Computed values

Calculations on the titanium niobium antimonide Ti$_2$NbSb (#123) with N12 yield a calculated band gap of 0.0 eV. Calculations on the (110) surface of Ti4FeNi (P4/mmm) (8.4 Å film) with PBEsol yield a calculated band gap of 0.0 eV. Calculations on the (001) face of uranium molybdenum carbide UMoC$_2$ (#62) (16.5 Å film) with PBEsol yield a calculated band gap of 0.0 eV. Calculations on the (001) face of calcium molybdenum nitride Ca$_2$MoN$_3$ (#2) (11.8 Å film) with PBEsol yield a calculated band gap of 1.3 eV. Calculations on the (110) face of Y-Sc-Au compound Y$_4$ScAu$_5$ (#123) (9.9 Å film) with HISS yield a calculated band gap of 0.0 eV. With PBEsol, we obtain for the (110) surface of Ti2Nb2CN3 (P4/mmm) (4.3 Å film) a calculated band gap of 0.0 eV. With HSE06, we obtain for the (001) face of Lu-Ni-Al compound LuNiAl$_2$ (#63) (13.5 Å film) a calculated band gap of 0.0 eV. With r²SCAN+rVV10, we obtain for the (11-20) face of nickel tin antimonide Ni$_2$SnSb (#187) (7.8 Å film) a calculated band gap of 0.0 eV. With HSE06, we obtain for the (11-20) face of N$_2$STh$_2$ (#164) (12.0 Å film) a calculated band gap of 2.4 eV. Calculations on the (11-20) face of HgSe$_2$TeZn$_2$ (#156) (6.3 Å film) with BLYP+D3 yield a calculated band gap of 1.6 eV. With GW (G₀W₀@r²SCAN), we obtain for Hf$_5$S$_2$Se$_{10}$Zr (#1) a calculated band gap of 1.4 eV. Calculations on RuCo4Al4Si (Amm2) with r2SCAN yield a calculated band gap of 0.0 eV. Calculations on the Be-Hf compound Be$_2$Hf (#65) with LDA yield a calculated band gap of 0.0 eV. With HSE06, we obtain for HfTaNbWC4 (Cm) a calculated band gap of 0.0 eV. With HSE06, we obtain for the (11-20) face of hexagonal trinickel nitride (6.8 Å film) a calculated band gap of 0.0 eV. With r2SCAN, we obtain for the (100) face of hafnium iridium silicide Hf$_2$IrSi$_2$ (#127) (6.2 Å film) a calculated band gap of 0.0 eV. With LDA, we obtain for the (100) surface of Na2CdTiO4 (I-4) (10.2 Å film) a calculated band gap of 2.2 eV. With vdW-DF3-opt2, we obtain for the (110) surface of CuBi3O6 (P2/m) (6.3 Å film) a calculated band gap of 0.8 eV. Calculations on the In-Au compound InAu (#221) with GW (G₀W₀@PBEsol) yield a calculated band gap of 0.0 eV. Experimentally, InAu (phase not stated) has a band gap of 0 eV (a metal, no gap). Calculations on the Y-Sc-Pd-Ga compound YScPd$_2$Ga$_2$ (#164) with HSE06 yield a calculated band gap of 0.0 eV. Calculations on the (100) face of barium lanthanum oxide Ba$_4$LaO$_5$ (#79) (17.1 Å film) with HSE06 yield a calculated band gap of 0.0 eV. With HISS, we obtain for the (110) surface of Ta8V (I4/mmm) (13.8 Å film) a calculated band gap of 0.0 eV. With HSE06, we obtain for the (110) face of magnesium tin antimonide MgSn$_2$Sb$_2$ (#36) (9.1 Å film) a calculated band gap of 0.3 eV. Calculations on the (001) face of Au-Cu compound Au$_5$Cu$_2$ (#15) (7.3 Å film) with r²SCAN+SOC yield a calculated band gap of 0.0 eV.